Calculated properties

titanite-type CaAlTaO₅, neutral Ta vacancy, Ta-rich chemical potentials by DFT (r2SCAN) → E_form 17.09 eV
tetragonal ordered Mg₀.₅Cd₀.₅Te (No. 115), neutral Mg vacancy, Mg-rich chemical potentials by r²SCAN+rVV10 → E_form 4.20 eV
tetragonal La₂ScMgO (No. 123), neutral O vacancy, O-rich chemical potentials by DFT (r2SCAN) → E_form 7.15 eV
tetragonal Zn₃BeS₄ (No. 121), neutral Zn vacancy, 2a site (0, 0, 0), Zn-rich conditions by DFT (r2SCAN) → E_form 4.64 eV
tetragonal ErSF (No. 129), neutral F vacancy, F-rich chemical potentials by DFT (r2SCAN) → E_form 6.27 eV
monoclinic La₂ZnPtO₆ (No. 14), neutral O vacancy, 4e site (0.26, 0.7, 0.05), under O-rich conditions by DFT (r2SCAN) → E_form 3.02 eV
orthorhombic FeAl₃Si₂ (No. 60), neutral Fe vacancy, Fe-rich chemical potentials by DFT (r2SCAN) → E_form 2.81 eV
orthorhombic La₃Mg₂Au₃Tl (No. 38), neutral La vacancy, 2a site (0, 0, 0), La-rich conditions by DFT (r2SCAN) → E_form 2.73 eV
SrPd (Cmcm), neutral Pd vacancy, Pd-rich by DFT (r2SCAN) → E_form 1.09 eV
C2H6BaN8O4 (C2/c), neutral Ba vacancy, Ba-rich by r²SCAN+rVV10 → E_form 10.78 eV
cubic AlMo₄S₈ (No. 216), neutral S vacancy, 16e site (0.63, 0.63, 0.63), under S-rich conditions by DFT (r2SCAN) → E_form 3.89 eV
rhombohedral YNiAl₄Ge₂ (No. 166), neutral Ge vacancy, Ge-rich chemical potentials by DFT (r2SCAN) → E_form 2.32 eV
W3O8 (Pbam), neutral O vacancy, site 4g at 0.11 0.99 0, O-rich by r²SCAN+U → E_form 5.07 eV
hexagonal La₄NS₃Cl₃ (No. 186), neutral N vacancy, N-rich chemical potentials by DFT (r2SCAN) → E_form 4.42 eV
trigonal tristrontium magnesium disilicate (No. 164), neutral O vacancy, 2d (1/3, 2/3, z) with z = 0.01, O-rich chemical potentials by DFT (r2SCAN) (remark: Another defect let the crystal relax to a form that is 5 meV per atom lower, so the crystal is unstable at 0 K, and these numbers are for the undistorted form) → E_form 5.79 eV
monoclinic Ag₃In₂(PO₄)₃ (No. 15), neutral Ag vacancy, 4e site (0, 0.5, 0.25), under Ag-rich conditions by DFT (r2SCAN) → E_form 0.31 eV
monoclinic yttrium cyanamide (No. 12), neutral N vacancy, Wyckoff 4i, x = 0.01, y = 0, z = 0.24, nitrogen-rich growth by DFT (r2SCAN) → E_form 3.33 eV
Sr5(BO3)3F (Pnma), neutral O vacancy, site 8d at 0.22 0.04 0.6, O-rich by DFT (r2SCAN) → E_form 6.50 eV
3R-molybdenum(IV) telluride, neutral Mo vacancy, Mo-rich chemical potentials by r²SCAN+rVV10 → E_form 3.89 eV
gadolinium aluminum garnet (GAG), neutral Al vacancy, Wyckoff 24d, x = 0.38, y = 0, z = 0.25, aluminum-rich growth by DFT (r2SCAN) → E_form 12.05 eV
rhombohedral copper metagermanate (No. 148), neutral O vacancy, Wyckoff site 18f, x = 0.07, y = 0.18, z = 0.4, O-rich chemical potential by DFT (r2SCAN) → E_form 3.43 eV
trigonal SrAl₂Ge₂ (No. 164), neutral Sr vacancy, Sr-rich chemical potentials by DFT (r2SCAN) → E_form 3.44 eV
tetragonal ordered CaMg₀.₅Zn₀.₅Bi₂ (No. 119), neutral Bi vacancy, 4f site (0, 0.5, 0.5), under Bi-rich conditions by r²SCAN+rVV10 → E_form 0.61 eV
orthorhombic Ba₂MgP₂ (No. 36), neutral P vacancy, 4a site (0, 0.45, 0.81), P-rich conditions by r²SCAN+rVV10 → E_form 3.68 eV
monoclinic Sc₅SeS₅ (No. 12), neutral S vacancy, Wyckoff 4i, x = 0.17, y = 0, z = 0.33, sulfur-rich growth by DFT (r2SCAN) → E_form 4.54 eV
tetragonal TmNi₂P₂ (No. 139), neutral Ni vacancy, Ni-rich chemical potentials by DFT (r2SCAN) → E_form 0.66 eV
Sr2ZrIrO6 (I4/m), neutral Zr vacancy, Zr-rich by DFT (r2SCAN) → E_form 9.57 eV
tetragonal SrNi₂As₂ (No. 139), neutral Ni vacancy, Ni-rich chemical potentials by DFT (r2SCAN) → E_form 0.56 eV
monoclinic CuNbTe₂ (No. 11), neutral Cu vacancy, Cu-rich chemical potentials by DFT (r2SCAN) → E_form 0.01 eV
rhombohedral Bi₈Se₉ (No. 166), neutral Se vacancy, 6c position, (x, y, z) = (0, 0, 0.06), selenium-rich environment by r²SCAN+rVV10 → E_form 1.97 eV
orthorhombic perovskite barium titanium oxide, neutral O vacancy, 4e site (0.5, 0.24, 0.27), under O-rich conditions by DFT (r2SCAN) → E_form 5.68 eV
tetragonal MgNi₂O₄ (No. 88), neutral Mg vacancy, Mg-rich chemical potentials by r²SCAN+U → E_form 7.38 eV